Na vacancy in Na2PtSe2 (Cmc21) (site 4a at 0 0.33 0.23, in the growth that favours it most) was studied in r2SCAN with HSE06 band edges (remark: further charges may be stable), where its defect formation energy of the -1 charge state for E$_{F}$ at the valence band edge equals 1.22 eV.
Na at the Si position in 3C-carborundum (F$\bar{4}$3m) was studied in HSE (remark: further charges may be stable), where its spectral width of the emission at room temperature (h⁺ capture, initial q = -1) equals 0.40 eV.
A (010) slab of potassium cuprate(III) (Cmcm) (terminated by K over 2 O) was studied in r²SCAN, where its surface energy per unit area equals 0.4 J m⁻².
B vacancy in Ba3Al(BO3)3 (R-3) was studied in r2SCAN with HSE06 band edges, where its number of unpaired electrons (q = +2) equals 1, its number of unpaired electrons (q = +1) equals 0.00, its number of unpaired electrons (q = 0) equals 1, its number of unpaired electrons (q = -1) equals 0.00 and its number of unpaired electrons (q = -3) equals 0.00.
Within r²SCAN, a (001)-oriented MnCrV$_{6}$ surface (Amm2) (terminated by V$_{2}$Cr over V) is found to have a workfunction of 4.6 eV.
A Sb antisite on the S site in diantimony trisulfide (C2/m) (most favourable growth environment for this defect, position 4i, (x, y, z) = (0.43, 0, 0.15)) was studied in r2SCAN+rVV10 with HSE06 band edges, where its formation energy with the Fermi level at midgap equals 0.26 eV.
a (110)-oriented Al$_{20}$V$_{2}$Y surface (Fd$\bar{3}$m) (terminated by 4.5 Al (out of 5 Al) over 2 Al and, on the other side, terminated by 0.5 Al (out of 5 Al) over YVAl$_{5}$, 5 Al and 2 Al) was studied in r²SCAN, where its averaged surface energy E$_{surf}$ equals 1.30 J m⁻² and its average tensile surface stress (τ$_{11}$ + τ$_{22}$)/2 equals 1.4 N/m.
a (110)-oriented Zr$_{3}$Sb surface (I$\bar{4}$) (terminated by Zr over Zr and ZrSb) was studied in r²SCAN, where its workfunction equals 3.4 eV.
Dilute-limit Zr incorporation in D022 titanium trialuminide was studied in r²SCAN (remark: it replaces Ti; with a chemical potential of -1.72 eV for the replaced atom), where its solution enthalpy referenced to the pure solute element equals -1.80 eV.
Within r2SCAN+U, CoBa$_{2}$F$_{6}$ (I4/mmm) is found to have a net magnetic moment μ of 0.0 μB per atom.
Within r2SCAN with HSE06 band edges, Fe at the Li position in LiSi$_{2}$N$_{3}$ (Cmc2$_{1}$) is found to have a charge-state transition level (−/2−) referenced to the VBM of 5.72 eV, a charge-state transition level (−/2−) under the CBM of 0.78 eV, a charge-state transition level (2−/3−) referenced to the VBM of 5.81 eV and a charge-state transition level (2−/3−) under the CBM of 0.69 eV.
Within r²SCAN, a disordered solid solution of Hf$_{0.75}$Sc$_{0.25}$Ge$_{2}$ (Cmcm) is found to have a formation energy from the elements of -0.5 eV/atom.